Simulation summary

GGA-PBEsol gives calcium hexafluoroplumbate (CaPbF6) [R-3] (remark: doubtful: it relaxed to a cell whose proportions differ from the given one's by over 8%) a ΘD (elastic) of 200.8 K. GGA-PBEsol predicts that Ca2Zr2PbGeO10 [P1] has a ΘD (elastic) of 425.9 K. SevenNet-0 (machine-learned potential) predicts that Ta3Co4Rh [Cmmm] has a ΘD (elastic) of 211.3 K. GGA-PBEsol predicts that alpha-CdSO4 [Pmn21] has a ΘD (elastic) of 342.0 K. GGA-PBEsol gives LiMgGaO3 [Imm2] a ΘD (elastic) of 758.9 K. GGA-PBEsol predicts that CdAl4P4S [R3m] has a ΘD (elastic) of 435.1 K. GGA-PBEsol gives MoAlO4 [Cmmm] a ΘD (elastic) of 794.4 K. GGA-PBEsol predicts that SrCaCdGa [F-43m] has a ΘD (elastic) of 228.9 K. GGA-PBEsol predicts that RbLiZnTe2 [P3m1] has a ΘD (elastic) of 190.3 K. PBE0+SOC predicts that BaO3 [Aea2] has a ΘD (elastic) of 243.8 K. GGA-PBEsol gives Ba2PdSe [R-3m] a ΘD (elastic) of 183.2 K. GGA-PBEsol predicts that Mg2TiGa [P4/mmm] has a ΘD (elastic) of 451.2 K.